Compound & System & Theory & Remark & log10 of an upper bound on the high-pressure rate constant in s⁻¹ at 200 °C & log10 of an upper bound on the high-pressure rate constant in s⁻¹ at 300 °C & log10 of an upper bound on the high-pressure rate constant in s⁻¹ at 400 °C \\
\hline
gas-phase reaction Ta(NEt)(NH2)3 → Ta(NEt)(NH2)2 + NH2 & - & a collision-limit estimate on ωB97M(2)//PBE0-D3(BJ) & not checked against measurements & -29.2 & -21.0 & -15.3 \\
gas-phase reaction Zn(NH2)(NMe2) → Zn(NMe2) + NH2 & - & a collision-limit estimate on ωB97M-V//PBE0-D3(BJ) & not checked against measurements & -21.3 & -14.4 & -9.6 \\
gas-phase reaction AlH2(NMe2) → AlH2 + NMe2 & - & a collision-limit estimate on CCSD(T)//PBE0-D3(BJ) & not checked against measurements & -25.3 & -17.6 & -12.2 \\
gas-phase reaction AlMe2Br → AlMe2 + Br & - & a collision-limit estimate on r2SCAN-D4//PBE0-D3(BJ) & not checked against measurements & -31.9 & -23.5 & -17.6 \\
gas-phase reaction B(OEt)3 → B(OEt)2 + OEt & - & a collision-limit estimate on ωB97M-V//PBE0-D3(BJ) & not checked against measurements & -41.0 & -30.1 & -22.4 \\
gas-phase reaction In(thd) → In + thd & thd: 2,2,6,6-tetramethyl-3,5-heptanedionato & a collision-limit estimate on r2SCAN-D4//PBE0-D3(BJ) & not checked against measurements; spin-orbit coupling is treated only roughly & -24.2 & -16.9 & -11.7 \\
gas-phase reaction Zr(NMe2)3(dmp) → Zr(NMe2)3 + dmp & dmp: 3-dimethylaminopropyl & a collision-limit estimate on ωB97M-V//PBE0-D3(BJ) & not checked against measurements & -16.6 & -10.0 & -5.3 \\
gas-phase reaction Ba(dmae)2 → Ba(dmae) + dmae & dmae: 2-dimethylaminoethoxo & a collision-limit estimate on ωB97M(2)//PBE0-D3(BJ) & not checked against measurements & -26.2 & -17.9 & -12.0 \\
the gas-phase reaction SbMe2(SMe) → SbMe2 + SMe & - & a collision-limit estimate on PBE0-D3(BJ) & not checked against measurements & -9.3 & -4.6 & -1.2 \\
the gas-phase reaction PH2(OtBu) → PH2 + OtBu & - & a collision-limit estimate on CCSD(T)//PBE0-D3(BJ) & not checked against measurements & -17.5 & -11.1 & -6.7 \\
gas-phase reaction AlH3(PMe3) → AlH3 + PMe3 & - & a collision-limit estimate on ωB97M-V//PBE0-D3(BJ) & not checked against measurements & 5.4 & 7.4 & 8.8 \\
the gas-phase reaction Ta(NEt)I3 → Ta(NEt)I2 + I & - & a collision-limit estimate on ωB97M-V//PBE0-D3(BJ) & not checked against measurements & -16.7 & -10.7 & -6.5 \\
the gas-phase reaction SbH2Br → SbH2 + Br & - & a collision-limit estimate on ωB97M(2)//PBE0-D3(BJ) & not checked against measurements & -13.3 & -8.2 & -4.7 \\
the gas-phase reaction Fe(CO)4(PH3) → Fe(CO)4 + PH3 & - & a collision-limit estimate on ωB97M(2)//PBE0-D3(BJ) & not checked against measurements; far from the other functionals; a ground state's spin is unsure & -7.6 & -2.9 & 0.3 \\
gas-phase reaction BFCl2 → BFCl + Cl & - & a collision-limit estimate on ωB97M-V//PBE0-D3(BJ) & not checked against measurements & -39.2 & -29.3 & -22.4 \\
gas-phase reaction SnMe3Et → SnMe3 + Et & - & a collision-limit estimate on ωB97M(2)//PBE0-D3(BJ) & not checked against measurements & -11.5 & -6.1 & -2.3 \\
gas-phase reaction WCl5(PH3) → WCl5 + PH3 & - & a collision-limit estimate on r2SCAN-D4//PBE0-D3(BJ) & not checked against measurements; spin-orbit coupling is treated only roughly & 9.8 & 11.0 & 11.9 \\
the gas-phase reaction BeEt2 → BeEt + Et & - & a collision-limit estimate on ωB97M-V//PBE0-D3(BJ) & not checked against measurements & -22.0 & -14.7 & -9.7 \\
gas-phase reaction MoBr4 → MoBr3 + Br & - & a collision-limit estimate on CCSD(T)//PBE0-D3(BJ) & not checked against measurements & -12.6 & -7.4 & -3.7 \\
the gas-phase reaction Te(NCO)2 → Te(NCO) + NCO & - & a collision-limit estimate on ωB97M(2)//PBE0-D3(BJ) & not checked against measurements & -9.8 & -5.0 & -1.5 \\
gas-phase reaction IrCp(CO)(NMe3) → IrCp(NMe3) + CO & - & a collision-limit estimate on ωB97M-V//PBE0-D3(BJ) & not checked against measurements; a species has a lower, rearranged form & -9.9 & -4.9 & -1.4 \\
the gas-phase reaction [Li(OMe)]2 → 2 Li(OMe) & - & a collision-limit estimate on ωB97M-V//PBE0-D3(BJ) & not checked against measurements & -9.3 & -4.7 & -1.6 \\
gas-phase reaction Ir(OAc)3 → Ir(OAc)2 + OAc & - & a collision-limit estimate on r2SCAN-D4//PBE0-D3(BJ) & not checked against measurements & -13.7 & -7.8 & -3.6 \\
gas-phase reaction W(CO)3 → W(CO)2 + CO & - & a collision-limit estimate on PBE0-D3(BJ) & not checked against measurements & -12.4 & -6.9 & -3.1 \\